Simulation summary

crystal; system; functional; remark; net Ni growth per cycle at 200 °C [atoms/nm²]; net Si growth per cycle at 200 °C [atoms/nm²]
thermal ALD of NiSi on Ni/Si-terminated NiSi(010) (axes b < a < c) from Ni(CH2CHCH2)Cp, then SiHCl3, then H2; doses: 10 Pa for 2 s then 100 Pa for 10 s then 100 Pa for 10 s, with 5 s purges; a mean-field microkinetic model on RPBE//rev-vdW-DF2 (worse than guessing on published processes); "this model missed its lab check; growth from the precursor alone may be false; the precursor already loosens a ligand as it lands; the model has no sink for the precursor's carbon, so any that stays limits growth; some by-products' volatility is assumed; saturation is unsure, as dense layers rebuild the surface; self-limited growth, off the film's composition, with solid C favoured"; 2.4; 0.00